* trigonal Hf2BF2 (space group P-3m1): r2SCAN+rVV10 theoretical bandgap energy 0.00 eV